First-principles data

* Sr2PtZn6 (space group P-3m1): DFT (r2SCAN) Bader partial charge averaged over Sr sites 1.33 e, Bader partial charge averaged over Pt sites -1.44 e, Bader partial charge averaged over Zn sites -0.20 e
* NiLa2Se (space group Cmcm, #63): r2SCAN+rVV10 cell volume per atom 25.8 Å³ per atom
* RhCrTa6 (space group I4/mmm, #139): DFT (r2SCAN) unscreened Drude plasma energy 5.18 eV, lowest bare plasma energy over all polarisations 3.87 eV, energy of the lowest-lying plasmon 21.55 eV, −Re(ε)/Im(ε) at a wavelength of 633 nm 0.27, solar absorptance of an opaque sample 35 %, luminous transmittance of a 10 nm thick film 20 %
* Sc2Ag4Zn5 (space group Fmmm): DFT (r2SCAN) hyperbolic window width 0.00 eV, average imaginary part of the interband relative permittivity (800–2500 nm) 42
* GaRh3V12 (space group Pmmm, #47): DFT (r2SCAN) Bader partial charge averaged over V sites 0.60 e, Bader partial charge averaged over Rh sites -2.02 e, Bader partial charge averaged over Ga sites -1.16 e
* Ga3Rh9Y3Si2 (space group P-62m, #189): DFT (r2SCAN) D(E_F) 0.39 per eV per atom
* ZnCa3O4 (space group P4/mmm, #123): DFT (r2SCAN) elastic tensor component C11 221 GPa, elastic tensor component C12 67.9 GPa, elastic tensor component C13 72.0 GPa, elastic tensor component C33 243 GPa, elastic tensor component C44 78.7 GPa, elastic tensor component C66 82.0 GPa
* La2NF2 (space group P-3m1): r2SCAN+rVV10 perceptual lightness L* 37, CIELAB a* 15, yellowness (b*) -10, CIE 1976 a,b chroma 18
* AuIrBa2C (space group P4/mmm, #123): DFT (r2SCAN) occupation n_5p per Ba atom 6.0, centroid of the occupied Ba 5p PDOS (E_F = 0) -13.76 eV, occupation n_5d per Ir atom 8.0, centroid of the occupied Ir 5d PDOS (E_F = 0) -2.43 eV, occupation n_5d per Au atom 9.9, centroid of the occupied Au 5d PDOS (E_F = 0) -4.35 eV
* BaZnSi (space group P-6m2): DFT (r2SCAN) plasma energy ħω_p 1.30 eV, v_F,rms 2.51 ×10⁵ m/s, electrical resistivity times electron MFP 103 ×10⁻¹⁶ Ω m², ω_p,min 0.76 eV, largest intraband plasma frequency 1.49 eV, best-axis ρλ 89.0 ×10⁻¹⁶ Ω m²
* InPd4Ba2Sb3 (space group P-4m2, #115): DFT (r2SCAN) resistivity–mean free path product along the worst axis 38.0 ×10⁻¹⁶ Ω m²
* AlAg3La3 (space group C2/m, #12): DFT (r2SCAN) occupation n_5d per La atom 2.2, centroid of the occupied La 5d PDOS (E_F = 0) -1.60 eV, occupation n_4f per La atom 0.1, centroid of the occupied La 4f PDOS (E_F = 0) -1.43 eV, occupation n_4d per Ag atom 9.7, centroid of the occupied Ag 4d PDOS (E_F = 0) -5.24 eV
* VN3S2Cl2 (space group P-1, #2): DFT (r2SCAN) r2SCAN band gap without spin-orbit coupling 0.81 eV
* SnAgCsBr6 (space group P312, #149): r2SCAN+rVV10 convex hull distance ΔE_hull 84 meV atom⁻¹, cohesive energy of the solid 2.77 eV/atom, density ρ 4.02 g/cm^3, formation energy with SOC -0.953 eV/atom
* TaMn2Na3S6 (space group C2/m, #12): DFT (r2SCAN) cell volume per atom 19.4 Å³ per atom
* MgHgSe2 (space group Pmn21): r2SCAN+rVV10 G-modulus 14.6 GPa, Young's modulus E 40.0 GPa, ν 0.37, density ρ 5.79 g/cm^3, bulk modulus B 51.1 GPa, universal elastic anisotropy index 1.4
* K4OBrCl (space group Cmcm, #63): r2SCAN+rVV10 energy spacing of the two uppermost valence bands 0.00 eV
* In3Np (space group Pm-3m, #221): DFT (r2SCAN) shortest Np–In bond length 3.28 Å
* Mo2Ta6Ti (space group C2/m, #12): DFT (r2SCAN) interband imaginary permittivity ε″ at 3 eV 18, interband imaginary permittivity ε″ at 5 eV 17
* ordered CsScTe0.5Se1.5 (space group P3m1, #156): r2SCAN+rVV10 electron eff. mass (ab plane) 0.58 m_0, c-axis electron effective mass 0.91 m_0
* PtRh (space group I41/amd, #141): DFT (r2SCAN) optical absorption per unit volume of a small spherical particle in water between 400 and 700 nm 7.5 μm²/μm³, optical absorption per unit volume of a small spherical particle in water between 700 and 1350 nm 1.5 μm²/μm³
* C13H14O3S2 (space group P21, #4): r2SCAN+rVV10 shifted to the HSE06 gap RI at 589 nm (32° from the c axis) 1.62, b-axis refractive index at 589 nm 1.81, refractive index at 589 nm in a direction 23° from the a axis 1.89
* CdBe2BaH8 (space group P-3m1, #164): DFT (r2SCAN) shortest Be–H bond length 1.43 Å, shortest Cd–H bond length 1.98 Å, shortest Ba–H bond length 2.72 Å
* FeRbP3O9 (space group P1, #1): r2SCAN+U shifted to the HSE06 gap RI at 589 nm (64° from the c axis) 1.54, refractive index at 589 nm in a direction 35° from the a axis 1.55, RI at 589 nm (26° from the c axis) 1.55